{"formula": "Ir2RhCo9", "sg": "P-62m", "xc": "revPBE", "total magnetic moment per atom [Bohr magnetons per atom]": 1.39}
{"formula": "FeCo4", "sg": "I4/mmm", "case": "(110) surface, 5.3 Å film", "xc": "PBE", "total magnetic moment per atom [Bohr magnetons per atom]": 1.95}